| formula | space group | method | remark | formation energy referenced to the F-43m phases of TiRhSb and TiIrSb [meV per atom] |
|---|---|---|---|---|
| Ti4Ir3RhSb4 | P-43m | LDA | doubtful: it includes the strain energy of another functional's geometry | -1.781 |